Task: estimate the LDA on PBEsol geometries result for amorphous-phase Co$_{20}$Al$_{80}$ (amorphized by a melt-quench cycle) (remark: a learned potential made the glass).
Answer: N(E$_F$) 0.37 states/(eV atom)

Task: estimate the r2SCAN on r2SCAN+rVV10 geometries result for intact adsorbed AlMe3 on Ru(0001) surface with a 1/4 ML p(2×2) oxygen adlayer in hcp hollow sites (adsorption density 0.99 nm⁻²) (remark: partly dissociated, with a bond stretched by over 18%; at best metastable, as a reacted form is lower).
Answer: Φ_(surface+adsorbate) 4.57 eV

Task: estimate the DD-PBE0 result for H interstitial in amorphous In-Ga-O (In:Ga = 1:5) (sample #4 (180 atoms), Fermi level at the CBM, relative to ½H$_2$) (remark: a learned potential made the glass; the activation energy is too high, to judge by measurements).
Answer: sum of the lowest formation energy and the long-range migration barrier, charge +1 1.39 eV

Task: estimate the r2SCAN meta-GGA result for layered hexagonal (held flat) AlN with B on 16.7% of the cation sites (clamped to the wurtzite phase's (0001) plane at +2% biaxial strain, one quasi-random Al40B8N48 cell) (remark: not checked against measurements).
Answer: total energy difference with respect to the wurtzite-phase film 283.3 meV per formula unit